Computed values

Task: estimate the r²SCAN+D3(BJ) result for HfSr2S4 (space group No. 55) (+0.5% uniaxial strain along [010]).
Answer: calculated band gap 1.9 eV

Task: estimate the MS-PBEl result for IrRhMo2 (space group No. 47).
Answer: calculated band gap 0.0 eV

Q: What does hybrid DFT (HSE06) give for InNi4Ge3 (space group No. 229)?
A: The calculated band gap is 0.0 eV.

Task: estimate the HSE12 result for In3NAsSb (space group No. 156) (+1% uniaxial strain along [1-100]).
Answer: calculated band gap 0.0 eV

Task: estimate the hybrid DFT (HSE06) result for Cu4ScIn (space group No. 216).
Answer: calculated band gap 0.0 eV

Task: estimate the HISS result for Al2Pt2LaSc (space group No. 164) (at 4 GPa).
Answer: calculated band gap 0.0 eV

Q: What does MS0 give for In2V3TaC2 (space group No. 156)?
A: The calculated band gap is 0.0 eV.

Q: What does revM11 give for Al2BPAs2 (space group P3m1) (at 6 GPa)?
A: The calculated band gap is 5.6 eV.

Task: estimate the hybrid DFT (HSE06) result for NaCdPO4 (space group I-4).
Answer: calculated band gap 4.9 eV

Q: What does CAM-B3LYP+SOC give for SbGa3Se4Te2 (space group No. 8)?
A: The calculated band gap is 3.9 eV.

Q: What does DFT (LDA) give for GaIr2Mg (space group No. 225)?
A: The calculated band gap is 0.0 eV.

Q: What does HSEsol give for CdSnTe2 (space group No. 156)?
A: The calculated band gap is 0.6 eV.

Task: estimate the MVS result for AlCa2F8 (space group No. 12).
Answer: calculated band gap 0.0 eV

Q: What does DFT (LDA) give for Ti5TaSb2 (space group P-4m2)?
A: The calculated band gap is 0.0 eV.

Task: estimate the hybrid DFT (HSE06) result for AuKRbAs (space group No. 11) (on the lattice of RbKAgAs).
Answer: calculated band gap 1.5 eV

Q: What does HISS give for Zn2AuMgSe4 (space group No. 121) (+2.4% biaxial strain in the (001) plane)?
A: The calculated band gap is 0.0 eV.

Q: What does HSEsol give for CuIr2Ru (space group No. 123)?
A: The calculated band gap is 0.0 eV.

Q: What does MGGAC give for SnZn2SiO6 (space group No. 146)?
A: The calculated band gap is 3.2 eV.

Task: estimate the DFT (r2SCAN) result for PbBaTe2 (space group No. 160).
Answer: calculated band gap 1.8 eV

Q: What does hybrid DFT (HSE06) give for Zn3CdSeTe3 (space group No. 160) (at 4 GPa)?
A: The calculated band gap is 2.1 eV.

Q: What does GLLB-SC give for fluorine (space group No. 87) (at 1 GPa)?
A: The calculated band gap is 5.9 eV.

Task: estimate the hybrid DFT (HSE06) result for Al3P2As (space group P3m1) (at 3 GPa).
Answer: calculated band gap 2.0 eV

Task: estimate the DD-PBE0 result for RbGeSbBr6 (space group No. 149) (-1% uniaxial strain along [0001]).
Answer: calculated band gap 4.2 eV

Task: estimate the hybrid DFT (HSE06) result for CoMoNb2 (space group No. 123) (+3.6% uniaxial strain along [001]).
Answer: calculated band gap 0.0 eV

Task: estimate the PBEsol0 result for lanthanum indate (space group No. 194).
Answer: calculated band gap 4.2 eV

Q: What does DFT (LDA) give for PbHgSe2 (space group No. 115) (+3% biaxial strain in the (110) plane, other dimensions held)?
A: The calculated band gap is 0.0 eV.

Q: What does HSE06+D3(BJ) give for As4Se3 (space group R-3m) (at 4.5 GPa)?
A: The calculated band gap is 0.0 eV.

Task: estimate the B3PW91 result for LaBrI2 (space group No. 63).
Answer: calculated band gap 3.7 eV

Task: estimate the LAK result for GaSc2N3 (space group No. 71) (+1.2% biaxial strain in the (001) plane).
Answer: calculated band gap 1.5 eV

Task: estimate the hybrid DFT (HSE06) result for SbRhF6 (space group R-3).
Answer: calculated band gap 3.3 eV

Task: estimate the DFT (LDA) result for VHf3C4 (space group No. 139).
Answer: calculated band gap 0.0 eV

Q: What does hybrid DFT (HSE06) give for MoMgSrBaO6 (space group No. 216) (at 15 GPa)?
A: The calculated band gap is 3.6 eV.